First-principles data

r²SCAN predicts that the (110) surface of FeCo4Ni4 (I4/mmm) has a workfunction of 4.49 eV.